{"compound": "bare Ru(0001) versus amorphous Al2O3 with 7.2 OH per nm²", "system": "initial uptake of tricarbonyl(trimethylenemethane)ruthenium after the inhibitor 3-hexyne (100 Pa; a layer with a one-molecule gap in each cell wherever it stays), precursor at 10 Pa", "method": "transition-state theory on rev-vdW-DF2//r2SCAN+rVV10 (no better than guessing on published processes)", "remark": "this method missed its lab check on sticking probabilities; first steps on ideal surfaces, not a film's selectivity; one patch of a glass that a learned potential made; the limits are for a further step that takes 1 s or no time; the slab has a lower form; this approach missed its lab check on selectivity; uptake on Ru(0001) is rough", "lower limit of log_10[R_uptake(Ru(0001))/R_uptake(Al2O3)] at 150 °C": -5.8, "lower limit of log_10[R_uptake(Ru(0001))/R_uptake(Al2O3)] at 250 °C": -4.6, "lower limit of log_10[R_uptake(Ru(0001))/R_uptake(Al2O3)] at 350 °C": -3.8, "upper bound on log10 of the uptake-rate ratio, Ru(0001) to Al2O3, at 150 °C": -2.0, "upper bound on log10 of the uptake-rate ratio, Ru(0001) to Al2O3, at 250 °C": -1.5, "upper bound on log10 of the uptake-rate ratio, Ru(0001) to Al2O3, at 350 °C": -0.3}